Calculated properties

Compound	Space group	Method	Calculated band gap [eV]
monoclinic TiSc2O5	Cm, monoclinic	HSE06	4.8